{"compound": "HfCl4 on bare low-quartz SiO2(0001) with siloxane bridges", "system": "non-dissociative adsorption, θ = 0.70 nm⁻²", "method": "HSE06-D3//r²SCAN+rVV10", "remark": "not checked against measurements", "adsorption energy (negative if bound) [eV]": -0.56}
{"compound": "hexafluoroacetylacetone (enol) adsorbed on bare AlN(10-10)", "system": "non-dissociative adsorption, θ = 1.08 nm⁻²", "method": "r²SCAN+rVV10", "remark": "not checked against measurements; at best metastable, as a reacted form is lower in r2SCAN+rVV10", "adsorption energy (negative if bound) [eV]": -3.61}